Task: estimate the HSE06 result for K4Pd2S3O3 (Cm).
Answer: O–neighbour distance averaged over the 2 closest atoms 2.157 angstrom and S–neighbour distance averaged over the 2 closest atoms 2.367 angstrom

Q: What does r2SCAN give for SiTe2 (Fd-3m)?
A: The atomic volume is 27.5 Å3/atom.

Task: estimate the rVV10+SOC result for CrGa₂O₄ (P-3m1).
Answer: magnetization M 0.48 μB/atom

Task: estimate the r2SCAN result for WMoPt2 (I4/mmm) (on the lattice of WMoRh2).
Answer: density of states N(E) averaged over approximately E_F ± 0.2 eV 0.827 states/eV per atom, average Fermi velocity 3.884 10⁵ m/s, isotropically averaged Drude plasma energy 5.266 eV, in-plane Drude plasma frequency 5.053 eV, bare c-axis plasma frequency ω_p,c 5.667 eV and (ρλ)_avg over directions 9.129 10⁻¹⁶ Ω m²

Q: What does PBEsol give for Mo2RuNi (Pmmm)?
A: The density of states N(E) averaged over approximately E_F ± 0.2 eV is 0.932 states/eV per atom, the average Fermi velocity is 3.574 10⁵ m/s, the shear modulus (VRH average) is 111.2 GPa, the Young's modulus (Voigt–Reuss–Hill average) is 294.9 GPa, the isotropically averaged Drude plasma energy is 6.161 eV and the (ρλ)_avg over directions is 7.141 10⁻¹⁶ Ω m².

Q: What does HSE06 give for La₂Si (Cmcm)?
A: The density of states N(E) averaged over approximately E_F ± 0.2 eV is 0.641 states/eV per atom.

Q: What does PBEsol give for Cu₃BiS₄ (I-42m)?
A: The atomic volume is 19.7 Å3/atom.

Q: What does optB88-vdW give for W₂IrRh (Cmmm)?
A: The heat of formation is -0.24 eV atom⁻¹.

Task: estimate the r2SCAN result for Cd₃Zn₂Sn (P4/mmm).
Answer: ρ_calc 7.968 g/cm3, mean nearest-neighbour distance 2.932 angstrom and first-shell ⟨d⟩ at the Cd site 2.903 angstrom

Q: What does GW (G0W0 from r2SCAN) give for wurtzite beryllium telluride?
A: The computed E_g is 3.26 eV.
Experiment gives BeTe (zinc blende, F-43m) a band gap of 2.8 eV (300 K, indirect, optical reflection).

Task: estimate the r2SCAN+D3(BJ) result for Sn₃Pt₂S₈Se₂ (P3m1) (-0.5% axial strain in the [11-20] direction).
Answer: energy relative to the unstrained structure 0.228 meV per atom and axial stress under uniaxial loading (tensile positive) -0.666 GPa

Q: What does optB88-vdW give for manganese disulphide (MnS₂) (R-3m) (+2.4% (0001) biaxial strain)?
A: The maximum local spin moment is 2.934 Bohr magnetons.
In the lab, unstrained MnS2 (Pa-3) shows an ordered moment of 5 μB (for Mn, 4.2 K).